First-principles data

[optB86b-vdW on r2SCAN geometries] W2C (ditungsten carbide) in P-31m, Re_i (remark: not checked against measurements): E_sol(Re) vs. bulk Re = 5.99 eV
[optB86b-vdW on r2SCAN geometries] tantalum nitride (Ta5N6) in P63/mcm, Bi_i (remark: not checked against measurements; it pushes an atom of Ta off its site): E_sol(Bi) vs. bulk Bi = 7.55 eV
[DFT (r2SCAN)] additional zinc atom in the amorphous TaB2 matrix, relaxed from the largest voids, mean over sites (remark: not checked against measurements; a learned potential made the glass): E_sol vs. bulk Zn = 1.31 eV
[DFT (r2SCAN)] additional aluminum atom in the amorphous GeSe2 matrix, charge +1, Fermi level at mid-gap, mean over cells' lowest sites (remark: not checked against measurements; a learned potential made the glass; the guest binds to a flaw of the glass in some cells): E_sol vs. bulk Al = -1.68 eV, formation energy with μ_Al set to the energy of an isolated Al atom = -5.26 eV